We ran r²SCAN+rVV10 on the reaction O-[C3H9Si]* + Ir(MeCp)(chd) → O-Ir(chd)* + [C3H9Si]MeCp (Ir(MeCp)(chd) = (1,3-cyclohexadiene)(methylcyclopentadienyl)iridium) at a full inhibitor layer of (dimethylamino)trimethylsilane (bound by SiMe3(NMe2) + H* → SiC3H9* + C2H7N; 0.7 per nm²) on methylated amorphous SiO2 with 2.8 Si-CH3/nm² and 1.4 OH/nm² (model of SiOCH) (surface cell area 1.45 nm²) (remark: one patch of a glass that a learned potential made; the slab may have a lower form) and found that its q_Bader of the reacting O atom at the transition state is -1.59 e, its q_Bader of the reacting Si atom at the transition state is 2.91 e, its q_Bader of the reacting Ir atom at the transition state is 0.63 e and its q_Bader of the reacting C atom at the transition state is -0.55 e. We ran r²SCAN+rVV10 on the reaction C6H5FN* + H* → FC6H4NH2 at a full inhibitor layer of FC6H4NH2 (bound by FC6H4NH2 + OH* → C6H5NF* + H2O; 3.3 per nm²) on OH-terminated amorphous HfO2 (6.7 OH nm⁻²) (surface cell area 1.19 nm²) (remark: one patch of a glass that a learned potential made) and found that its q_Bader of the reacting O atom at the transition state is -1.31 e, its q_Bader of the reacting H atom at the transition state is 0.56 e, its q_Bader of the reacting N atom at the transition state is -1.30 e and its q_Bader of the reacting C atom at the transition state is 0.31 e.